Calculated properties

formula; space group; system; theory; remark; result
InYH6O6; P-6; -; r²SCAN; doubtful: it includes the strain energy of another functional's geometry; formation enthalpy -1.66 eV atom⁻¹
Pb2SeTe; P1; neutral lead-on-selenium antisite defect (site 2 of 3), 24-atom cell, from the pure elements; r²SCAN; -; formation enthalpy 2.86 eV
AlScO3; R3c; (11-20) facet, 10.1 Å film; MACE-MPA-0 (machine-learned potential); -; surface energy γ 1.42 J m-2
MoSTe; P3m1; -; PET-OMAD-S (machine-learned potential); doubtful: it includes the strain energy of another functional's geometry; formation enthalpy -0.56 eV atom⁻¹
Ag3Ca3AsP2; P-62c; -; GGA-PBE; -; calculated band gap 0.00 eV
Ga3AlP2As2; R3m; (11-20) surface, 7.9 Å film; GGA-PBEsol; -; "mean nearest-neighbor separation 2.371 angstrom; geometric slab thickness excluding atomic radii 6.605 angstrom; smallest interatomic separation 2.321 angstrom"
Hf2ZrS6; C2/m; sheet, 2 layers; PBE+D3(BJ); -; calculated band gap 1.06 eV
cubic TiSrO3; Pm-3m; barium substitutional on strontium, 1 in 8; r²SCAN; doubtful: the cell's symmetry or starting geometry may have kept it from a lower structure; mean distance between the dopant and its 12 nearest neighbours 2.809 angstrom
Sc4C3; R-3m; nitrogen substitutional on carbon (6-fold site), 16.7% N; PBEsol0; doubtful: the moment doesn't fit the electron count, so bands are partly filled on this k-mesh; "calculated energy separation between the highest filled and lowest empty states 0.000 eV; cell spin magnetic moment 0.625 μB; maximum local spin moment 0.082 μB"
1T-PtSe2; -; -; r²SCAN; -; density of states N(E) averaged over approximately EF ± 0.2 eV 0.165 states/eV per atom
AlTa; P4/mmm; (110) facet, 7.9 Å film; GGA-PBEsol; -; "mean nearest-neighbor separation 2.774 angstrom; geometric slab thickness excluding atomic radii 6.017 angstrom; smallest interatomic separation 2.739 angstrom"
Ir2TaZrSi2; Pmn2_1; (100) facet, 5.8 Å film; GGA-PBE; -; density of states N(E) averaged over approximately EF ± 0.2 eV 0.877 states/eV per atom